* Si22C64N14 glass (at.%, density 2.626 g/cm³): r2SCAN+rVV10 (remark: a learned potential made the glass; this method failed its lab check; its conductivities tend to be low) Allen-Feldman thermal conductivity at 300 K 1.39 W/(m K), thermal diffusivity at 300 K 0.713 mm²/s
* amorphous Ge/Te-doped HfO2 (5 cation % Ge and 5 cation % Te): r2SCAN+rVV10 (remark: a learned potential made the glass; this method failed its lab check; its conductivities tend to be low) Allen-Feldman thermal conductivity at 300 K 0.813 W/(m K), thermal diffusivity at 300 K 0.322 mm²/s
* (ZrO2)0.6(TiO2)0.4 glass: r2SCAN+rVV10 (remark: a learned potential made the glass; this method failed its lab check; its conductivities tend to be low) Allen-Feldman thermal conductivity at 300 K 1.06 W/(m K), thermal diffusivity at 300 K 0.414 mm²/s
* (Al2O3)0.653(SrO)0.347 glass: r2SCAN+rVV10 (remark: a learned potential made the glass; this method failed its lab check; its conductivities tend to be low) Allen-Feldman thermal conductivity at 300 K 1.02 W/(m K), thermal diffusivity at 300 K 0.462 mm²/s